According to hybrid DFT (HSE06), a nitrogen interstitial in monoclinic zirconia in P21/c (charge 0, spin 1/2, about C1 symmetry, nucleus: Zr with 7 O at 2.08 to 2.32 Å and 1 N at 2.22 Å, 2.22 Å from the atom with the most spin) (remark: this charge is never the stable one; the isotropic part is numerically unsure by about 3 MHz; the isotropic part lacks core polarization) has an isotropic ⁹¹Zr HFCC of 6.51 MHz.

At the r²SCAN on HSE06 geometries level, a zirconium–oxygen divacancy in monoclinic HZO in Pc (polar orthorhombic phase, Hf and Zr in alternate (001) planes, charge -1, spin 1/2, on the O site with 1 Hf and 2 Zr at a mean 2.11 Å, about C1 symmetry, nucleus: Zr with 8 O at 2.04 to 2.73 Å, 2.73 Å from the atom with the most spin) (remark: this charge is never the stable one; the isotropic part is numerically unsure by about 3 MHz; the isotropic part lacks core polarization; in a test radical the isotropic part was over 25% off the all-electron value) shows an isotropic ⁹¹Zr HFCC of 4.19 MHz.